DFT results

When thermal ALD of PtSi on Si-terminated PtSi(011) (axes b < a < c) from Pt(CH3)3Cp, then SiH3CH3 (doses: 10 Pa for 2 s then 100 Pa for 10 s, with 5 s purges) is calculated with a mean-field microkinetic model on rev-vdW-DF2 (worse than guessing on published processes) (remark: this model missed its lab check; the model has no sink for the precursor's carbon, so any that stays limits growth; saturation is unsure, as dense layers rebuild the surface; no growth of PtSi, with solid C favoured; that may be false, as this functional puts deposition too far uphill; not yet steady), the net Pt atom uptake per ALD cycle at 300 °C is 0.0078 atoms/nm², the net Si atom uptake per ALD cycle at 300 °C is 0.0078 atoms/nm², the net Pt atom uptake per ALD cycle at 400 °C is 0.0083 atoms/nm² and the net Si atom uptake per ALD cycle at 400 °C is 0.0083 atoms/nm².